First-principles data

We ran PET-OMat-S (machine-learned potential) on Al2NP (space group P3m1) (+1.6% biaxial strain in the (11-20) plane, other dimensions held) and found that its energy relative to the unstrained structure is 6.904 meV per atom and its ⟨σ∥⟩ (tension positive) is 4.287 GPa. When Li2NaInCl6 (space group R3, #146) ((10-10) in-plane biaxial strain of -2.4%) is calculated with r2SCAN, the energy relative to the unstrained structure is 4.062 meV per atom and the ⟨σ∥⟩ (tension positive) is -1.253 GPa. When antifluorite potassium telluride (under uniaxial strain of +1.5% in the [001] direction) is calculated with r²SCAN-L, the energy relative to the unstrained structure is 0.789 meV per atom and the stress along the uniaxial loading direction (positive for tension) is 0.292 GPa. When CsRbHCl (space group R3m) (+1.6% biaxial strain in the (0001) plane, other dimensions held) is calculated with PBEsol, the energy relative to the unstrained structure is 1.393 meV per atom and the ⟨σ∥⟩ (tension positive) is 0.405 GPa. We ran r²SCAN-L on CuAu-ordered GaAlN2 (applied [100]–[001] shear of +3.38%) and found that its energy relative to the unstrained structure is 6.488 meV per atom and its τ is 5.615 GPa. When Ga2CS (space group I-42d, #122) ((100) in-plane biaxial strain of -3.6%) is calculated with PBEsol, the energy relative to the unstrained structure is 24.80 meV per atom and the ⟨σ∥⟩ (tension positive) is -7.387 GPa. We ran PBEsol on β-cristobalite silica (space group I-42d, #122) ((001) in-plane biaxial strain of +1.6%) and found that its energy relative to the unstrained structure is 0.817 meV per atom and its ⟨σ∥⟩ (tension positive) is 0.634 GPa. When Rb5AuI4 (space group I4/mmm, #139) ((001) in-plane biaxial strain of +1.5%) is calculated with PET-OMat-S (machine-learned potential), the energy relative to the unstrained structure is 1.578 meV per atom and the ⟨σ∥⟩ (tension positive) is 0.314 GPa. We ran SevenNet-l3i5 (machine-learned potential) on Co2NbSi2 (space group I4/mmm, #139) ((100) in-plane biaxial strain of +1.6%) and found that its energy relative to the unstrained structure is 3.585 meV per atom and its ⟨σ∥⟩ (tension positive) is 2.767 GPa. When In3Al2P2As3 (space group Imm2) (+4.5% shear strain between [100] and [001]) is calculated with PBEsol, the energy relative to the unstrained structure is 6.785 meV per atom and the τ is 1.944 GPa. When bismuth niobate (space group C2/c, #15) ((001) in-plane biaxial strain of -1%) is calculated with MACE-MPA-0 (machine-learned potential), the energy relative to the unstrained structure is 1.392 meV per atom and the ⟨σ∥⟩ (tension positive) is -1.675 GPa. We ran PBEsol on CsMgAgS2 (space group Cmme) (+3% biaxial strain in the (010) plane) and found that its energy relative to the unstrained structure is 6.753 meV per atom and its ⟨σ∥⟩ (tension positive) is 1.300 GPa.